Computed values

CaY2Ru (1 1 0) surface (P4/mmm), 12.0 Å film
functional: rev-vdW-DF2
remark: doubtful
density of states within about 0.2 eV of the Fermi level: 0.927 states/eV per atom

ScHfPd4Ga2 (P-6m2), Zr substitutional on Hf (Zr_Hf), 1 in 4
functional: SevenNet-l3i5 (machine-learned potential)
substitution energy: -0.06 eV

Zr2TiMo3N6 (P312)
functional: GAM
density of states within about 0.4 eV of the Fermi level: 0.359 states/eV per atom

Pt9CuSn2 (P4/mmm), Zn substitutional on Pt (Zn_Pt) (site 4 of 4), 1 in 18
functional: HSE
density of states within about 0.4 eV of the Fermi level: 0.428 states/eV per atom